Calculated properties

NH3-induced Ge-H cleavage in GeH(GeH3)2-H (Ge cluster model, aqueous), with 3 extra water molecules treated explicitly, 1 mol L⁻¹ etchant, direct pathway involving no adduct
functional: PBE0-D3(BJ)/SMD//B3LYP-D4
remark: this method missed its lab check
relative Gibbs energy of the pre-reactive complex (25 °C, separated reactants as zero): 25.6 kJ mol⁻¹
relative Gibbs energy ΔG of the intermediate (bond cleaved, incoming group bound to the central atom, 25 °C, separated reactants as zero): 155.7 kJ mol⁻¹
G(TS2, 2 H transfers) − G(separated reactants) at 25 °C: 162.6 kJ mol⁻¹
ΔG_PC relative to isolated reactants (T = 25 °C): 51.7 kJ mol⁻¹

the reaction NH3* → NH2* + H* on Mo(110) precovered with 1.7 PhEt per nm², 1.75 nm² cell, PhEt: ethylbenzene
functional: optB88-vdW//rev-vdW-DF2
remark: the same calculation in rev-vdW-DF2 missed its lab check on clean surfaces' barriers; the search may have missed a lower arrangement of the layer
activation barrier relative to the adsorbed reactant: 0.75 eV
activation energy of the reverse reaction from the separately adsorbed products: 1.70 eV

the gas-phase dissociative ionization e⁻ + ZnMe(O2CH) → ZnMe⁺ + O2CH + 2 e⁻
functional: CCSD(T)//ωB97X-D3(BJ)
remark: not checked against measurements
reaction threshold energy from thermochemistry at 0 K: 12.16 eV

the gas-phase dissociative electron attachment e⁻ + SiH2(OMe)2 → SiH(OMe)2⁻ + H
functional: r2SCAN-D4//ωB97X-D3(BJ)
remark: not checked against measurements
reaction threshold energy from thermochemistry at 0 K: 2.71 eV